First-principles data

- Fe-Co compound Fe₃Co₂ (P4/mmm, tetragonal): PBEsol volume 11.0 Å³/atom
- Ti3Mo2Pt (Cmmm): OFR2 density of states within about 0.4 eV of the Fermi level 0.844 states/eV per atom
- MgSn2O5 (Cmc21): HSE06 computed widest gap near the Fermi level 3.683 eV, computed gap between filled and empty levels 3.683 eV
- lithium iridium bromide Li₂IrBr₆ (P-31m, trigonal): SCAN+rVV10 magnetic moment 0.10 μB/atom
- calcium copper arsenide CaCu₆As₂ (P4/mmm, tetragonal), neutral Cu antisite on the As site (CuAs), 36-atom simulation cell, with respect to the elemental phases: MACE-MPA-0 (machine-learned potential) formation energy 0.80 eV
- barium rhodium germanide BaRh₃Ge₂ (Imma, orthorhombic), neutral missing Ge atom (VGe), 36 atoms per supercell: PBEsol density of states within about 0.4 eV of the Fermi level 0.451 states/eV per atom
- ThP₂S₆ (P4₂/m, tetragonal), (100) surface plane, 13.9 Å thick: r²SCAN+SOC work function 5.63 eV
- Ag2Cu4Al (R3m), (11-20) surface, 4.1 Å film: r2SCAN surface energy 1.34 J/m2
- Mg₃ZnGe₂O₈ (R-3m, rhombohedral), Sb replacing Ge (SbGe), sublattice concentration 1/4: MACE-MPA-0+D3(BJ) (machine-learned potential) substitution energy 2.16 eV
- Hf3Co (Cmcm): r2SCAN lattice constant a 3.221 Å, lattice constant b 10.81 Å, lattice constant c 8.781 Å
- uranium tungsten carbide UWC₂ (Pnma, orthorhombic), (001) surface plane, 11.0 Å thick: HSE06 density of states within about 0.2 eV of the Fermi level 0.392 states/eV per atom
- Au2Al, (110) film, about 8 Å thick, with Mg for the outermost Al: PBEsol (remark: doubtful) work function 4.28 eV
- Mg-Bi compound Mg₈Bi (I4/mmm, tetragonal), neutral missing Mg atom (VMg) (next to 2 Bi and 10 Mg), 72-atom supercell, Mg-rich conditions: SG4 formation energy 0.71 eV
- Ti-Pd-Zn-Al compound TiPdZnAl (F-43m, cubic), neutral Ti antisite on the Pd site (TiPd), 32 atoms per supercell: r2SCAN density of states within about 0.4 eV of the Fermi level 0.460 states/eV per atom
- titanium rhodium silicide TiRh₂Si (I4/mmm, tetragonal): r2SCAN density of states within about 0.4 eV of the Fermi level 0.468 states/eV per atom
- Sc-Ru-Co compound Sc₆Ru₅Co (Immm, orthorhombic), (001) surface plane, 13.4 Å thick: r2SCAN density of states within about 0.2 eV of the Fermi level 0.614 states/eV per atom